DFT results

We ran r2SCAN+rVV10 on Sr5CaSe6 (space group #12) and found that its constant-volume specific heat capacity at 298 K is 0.304 J g⁻¹ K⁻¹.
We ran r²SCAN on zinc(II) oxide (space group #216) and found that its constant-volume specific heat capacity at 298 K is 0.489 J g⁻¹ K⁻¹.
When Y4Al2O9 (space group P21/c) is calculated with r²SCAN, the constant-volume specific heat capacity at 298 K is 0.506 J g⁻¹ K⁻¹.
When KNaNdTaO5 (space group #129) is calculated with r²SCAN, the constant-volume specific heat capacity at 298 K is 0.389 J g⁻¹ K⁻¹.
When nickel(II) formate dihydrate (space group #14) is calculated with r2SCAN+U+rVV10, the constant-volume specific heat capacity at 298 K is 0.995 J g⁻¹ K⁻¹.
When CuAu-ordered copper aluminium diselenide is calculated with r2SCAN+rVV10, the constant-volume specific heat capacity at 298 K is 0.373 J g⁻¹ K⁻¹.
We ran r²SCAN on Tm(SeO3)F (space group #14) and found that its constant-volume specific heat capacity at 298 K is 0.372 J g⁻¹ K⁻¹.
We ran r2SCAN+U on ScMoO4 (space group #60) and found that its constant-volume specific heat capacity at 298 K is 0.551 J g⁻¹ K⁻¹.